DFT results

Compound; Space group; Functional; Formation energy per atom [eV per atom]
Sr4PdCuZn2; P-6; PBEsol; -0.28